DFT results

| compound | symmetry | case | theory | remark | result |
|---|---|---|---|---|---|
| Cs2BaThS4 | P2/m | - | DFT-HSE06 | - | calculated widest gap near the Fermi level 3.028 eV; calculated gap between filled and empty levels 3.028 eV |
| Ca₃Cu₂Sb₄Zn₂ | P3̄m1, no. 164 | neutral Cu vacancy defect (VCu), pure-element reservoirs, 44-atom supercell | r2SCAN+D3(BJ) | - | formation energy 0.2 eV |
| S₃SeSnTi | Imm2, no. 44 | - | DFT-PBEsol | - | volume 22 Å³/atom |
| AlLaS₃ | R3̄c, no. 167 | - | rSCAN | - | formation energy -1.8 eV/atom |
| (100) BLaNNi surface | P4/nmm, no. 129 | d_slab = 7.4 Å | DFT-r2SCAN | - | mean distance to the nearest neighbour 1.855 Å; distance between the film's outermost nuclei 5.631 Å; shortest distance between two atoms 1.383 Å |
| FeMnPtTi | F4̄3m, no. 216 | - | DFT-PBEsol | - | bulk modulus 199 GPa |
| HgTe₃Zn₂ | Cm, no. 8 | Cl at the Te position (ClTe) (site 1 of 6), substituted fraction x = 1/18 | DFT-r2SCAN | doubtful | substitution energy 0.1 eV |
| MgAg2Ga5 | Pbam | - | DFT-PBEsol | - | density of states within about 0.4 eV of the Fermi level 0.334 states/eV per atom |